crystal, space group, system, experiment, method, remark, calculated bandgap energy [eV]
B2BaO7Sb2, R32, -, -, DD-PBE0, -, 4.30
ordered Mg0.5Zn0.5Hf0.5Ti0.5N2, P2/m, -, -, LDA (VWN), -, 0.74
Ta2NbGe6, C222, -, -, WC, -, 0.00
orthorhombic silicon(IV) sulfide, -, -1.5% uniaxial strain parallel to [100], -, DD-RSH-CAM, -, 5.11
Au2Ca5O8, I4/mmm, -, -, HSE06, -, 2.93
BiK3Mg2O6, C2/m, -, -, HSE06, -, 3.71
CdGeO5Zr, C2/c, -, -, PBEsol, -, 2.70
Mn4Pd3Pt, P4/mmm, -, -, HISS, not the ground state, 0.00
Br2HSc, P63/mmc, using the LuHBr2 cell parameters, -, LDA+U, -, 2.38
BeKP, P-6m2, -, -, HSE06, -, 1.91
Ag2HgSnS4, I-42m, -, Ag2HgSnS4 (orthorhombic): band gap 1.38 eV (298 K), HISS, -, 1.54
Mg2HgZn2Se5, R3m, -, -, HSEsol, -, 1.37
ordered Ga0.25Al0.75As, Amm2, -, "Ga0.25Al0.75As (alloy, F-43m): band gap 2.0 eV (300 K, indirect, Schottky barrier photoresponse)", r2SCAN0, -, 2.86
BNbO4, F-43m, -, -, PBEsol+DMFT, -, 5.62
sodium hexafluorotantalate, Fm-3m, -, -, HSE06, -, 8.60
AlPt2SrZn, I-4m2, -, -, HSE06, -, 0.00